Computed values

Within PBEsol on r2SCAN+rVV10 geometries, a coherent, periodic (110) multilayer of perovskite-phase BaTiO3 and BaZrO3 (3 and 1 cation planes in turn, stress-free, space group Pmm2, pseudocubic axes a ≤ b) (remark: not checked against measurements) is found to have a mean Zr Born charge Z* parallel to a of 6.82 e, a bb component of the Born effective charge tensor averaged over Zr sites of 6.82 e, an average Born effective charge of Zr along the c axis of 6.13 e, a mean O Born charge Z* parallel to a of -3.13 e, a bb component of the Born effective charge tensor averaged over O sites of -3.13 e and an average Born effective charge of O along the c axis of -2.74 e.